Computed values

Nb2PS10 [P21212], calculated at 300 K / r2SCAN+rVV10 / frequency below which heat is carried (50%): 26 cm-1 / frequency below which heat is carried (90%): 100 cm-1
orthorhombic CaZrO3 [Pnma], holes / HSE06 + spin-orbit coupling / highest power factor over relaxation time (300 K): 14 ×10¹⁰ W/(m K² s) / highest power factor over relaxation time (600 K): 29 ×10¹⁰ W/(m K² s) / highest power factor over relaxation time (900 K): 34 ×10¹⁰ W/(m K² s)
CsAg(NO3)2 [C2/m] / r2SCAN / static dielectric constant: 6.8
corderoite (Hg3S2Cl2) / r2SCAN+rVV10 / energy above hull: 0.0 meV/atom / cohesive energy: 2.13 eV/atom / density: 6.85 g/cm³ / formation energy with spin-orbit coupling: -0.562 eV/atom; vs lab value: density = 6.89 g/cm³ (corderoite (α), cubic)
Y(SeO3)F [P21/c], calculated at 300 K / r2SCAN / lattice thermal conductivity: 2.9 W/(m K) / isotopically pure lattice thermal conductivity: 2.9 W/(m K) / lattice thermal conductivity in 100 nm grains: 2.3 W/(m K) / lattice thermal diffusivity: 1.2 mm²/s / isochoric heat capacity: 2.42 MJ/(m³ K) / heat capacity weighted anharmonic linewidth percent of frequency: 2.2
NSe2 [P1] / r2SCAN (remark: signs depend on the cell's orientation) / second-harmonic coefficient (d22): -87.7 pm/V / second-harmonic coefficient (d16): -56.4 pm/V / second-harmonic coefficient (d23): -6.19 pm/V / second-harmonic coefficient (d14): 5.96 pm/V / second-harmonic coefficient (d33): 3.07 pm/V / second-harmonic coefficient (d13): 1.86 pm/V
ZrRhAs [F-43m] / r2SCAN / elastic constant (C11): 227 GPa / elastic constant (C12): 127 GPa / elastic constant (C44): 74.4 GPa
Sr3Pt2O6 [C2/c], conduction-band electrons / HSE06 + spin-orbit coupling (remark: The electrons are so heavy that they may hop rather than move in bands, which the calculation assumes) / highest power factor over relaxation time (300 K): 13 ×10¹⁰ W/(m K² s) / highest power factor over relaxation time (600 K): 16 ×10¹⁰ W/(m K² s) / highest power factor over relaxation time (900 K): 15 ×10¹⁰ W/(m K² s)